DFT results

| Formula | System | Theory | Remark | Result |
|---|---|---|---|---|
| Ge dangling bond with two Ge and one Si back-bond near the SiO2/Si0.25Ge0.75(001) interface, the Si0.25Ge0.75 relaxed | 0.5 Å into the Si0.25Ge0.75 from interface 2, total charge +1, reaction: Ge-H → bare Ge + H in a nearby bond | r²SCAN | one path at one site in one model; the products have a lower arrangement; only H's modes are counted; the same calculation in HSE06 missed its lab check | ZPE correction to the forward barrier (H) -0.063 eV; ZPE correction to Ea,fwd with D in place of H -0.044 eV; ZPE(transition state) − ZPE(final state) for hydrogen -0.076 eV; change in reverse barrier height due to zero-point energy, D case -0.054 eV; change in reaction energy due to zero-point energy, for hydrogen 0.013 eV; reaction ZPE change, products minus reactants, with D 0.009 eV |
| freestanding ZnO thin film with (0001) orientation and 7 cation layers derived from the wurtzite structure (P63mc) | 2×2 cell, with 2 × (OH⁻ added on the positive face and H⁺ added on the negative face), doped with 2 N for O and 1 O vacancy per 36 Å² cell, dopants in the outermost cation layer at the polarization's negative face | r2SCAN+rVV10 | not checked against measurements | mean bond-vector displacement upon doping in cation plane 7, counted from the positive polarization face 0.81 Å |
| HCl-treated amorphous Al2O3 (bare before treatment, 7.2 HCl/nm² adsorbed) | 1.11 nm² cell | r2SCAN+rVV10 | a rebuilt layer, which a real surface needn't reach; from a provisional projection; one patch of a glass that a learned potential made | post-modification mean ICOHP of surviving back bonds to O at surface Al bonded to 1 added Cl -5.86 eV |
| 2H-WSe2:V (P63/mmc, 12.5% W-site substitution, [V] = 2.0×10²¹ cm⁻³) | bulk layered crystal, periodic array of neutral dopants, at the undoped r2SCAN+rVV10 lattice, no spin-orbit coupling | LAK on r2SCAN+rVV10 geometries | the same calculation in HSE06 missed its lab check | calculated doped-minus-undoped band gap difference using the host-like band edges -0.142 eV |